formula  symmetry  system  theory  remark  specific surface energy [J/m^2]
Sc$_{3}$Co$_{2}$Si$_{4}$ (010)  C2/m, #12  film 5.8 angstroms in thickness  LDA  doubtful: it includes the strain energy of another functional's geometry  2.30
PdCrO$_{4}$ (110)  I4$_{1}$md, #109  film 8.9 angstroms in thickness  optB88-vdW  doubtful: it includes the strain energy of another functional's geometry  0.63
MgY2GeO6  R-3  (11-20) surface, 10.8 Å film  PBEsol  -  1.18
PtNi$_{8}$ (100)  I4/mmm, #139  film 11.2 angstroms in thickness  PBEsol  -  2.58
Y$_{3}$CuGa$_{2}$Al$_{3}$ (10$\bar{1}$0)  P$\bar{6}$2m, #189  film 6.0 angstroms in thickness  PBEsol  -  1.51
Sc$_{2}$GaSn$_{3}$ (101)  I4$_{1}$/amd, #141  film 8.2 angstroms in thickness  LDA  doubtful: it includes the strain energy of another functional's geometry  1.22
V$_{3}$W$_{3}$Mo$_{2}$ (100)  Immm, #71  film 4.6 angstroms in thickness  PBEsol  -  3.71
Zn$_{2}$ZrGe$_{2}$ (001)  Cmcm, #63  film 7.6 angstroms in thickness  HSE06  doubtful: it includes the strain energy of another functional's geometry  1.30
CaPdGa2Ge  I4mm  (100) surface, 8.2 Å film  r2SCAN+SOC  doubtful: it includes the strain energy of another functional's geometry  0.94
Ni$_{5}$Zn$_{2}$As (100)  I4/mmm, #139  film 5.4 angstroms in thickness  r2SCAN+rVV10  -  2.07
MoCuAl4  P4/mmm  (101) surface, 13.5 Å film  PBEsol  doubtful: the cells may differ in a second way, such as a distortion that only some of them made, so their differences needn't come from the stated change  0.97
tetragonal YCuBi2  P4/nmm, #129  (101) face, d_slab = 8.1 Å  HSE06  doubtful: it includes the strain energy of another functional's geometry  0.61
LaRhSn  P-62m  (10-10) surface, 19.3 Å film  SevenNet-l3i5 (machine-learned potential)  -  0.71
Ti6Ga2O  Fm-3m  (111) surface, 18.5 Å film  HSE06  doubtful: it includes the strain energy of another functional's geometry  2.55
PtAgO$_{2}$ (110)  C2/m, #12  film 8.8 angstroms in thickness  HSE06  doubtful: it includes the strain energy of another functional's geometry  2.00
TiMo  Pmmn  (100) surface, 4.4 Å film  PET-OMat-S (machine-learned potential)  -  2.03
HfZrNb$_{2}$N$_{4}$ (11$\bar{2}$0)  P3m1, #156  film 4.6 angstroms in thickness  r²SCAN  -  2.51
CdSbO$_{2}$Cl (010)  P2$_{1}$/m, #11  film 12.0 angstroms in thickness  HISS+SOC  doubtful: it includes the strain energy of another functional's geometry  0.47
NbAu$_{4}$ (100)  I4/m, #87  film 9.6 angstroms in thickness  WC  doubtful: it includes the strain energy of another functional's geometry  2.05
LaScPd2Ga2  P-3m1  (10-10) surface, 15.4 Å film  BLYP  doubtful: it includes the strain energy of another functional's geometry  0.99
CsNdS$_{2}$ (11$\bar{2}$0)  R$\bar{3}$m, #166  film 6.3 angstroms in thickness  r2SCAN+SOC  doubtful: it includes the strain energy of another functional's geometry  0.61
In$_{2}$Ga$_{2}$P$_{3}$As (11$\bar{2}$0)  P3m1, #156  film 4.0 angstroms in thickness  PBEsol  -  0.50
ordered W$_{0.75}$Mo$_{0.25}$C (100)  Imm2, #44  film 5.8 angstroms in thickness  r2SCAN+SOC  doubtful: it includes the strain energy of another functional's geometry  3.89
La$_{5}$Ag$_{3}$ (110)  P4/mmm, #123  film 10.6 angstroms in thickness  PBEsol  -  0.86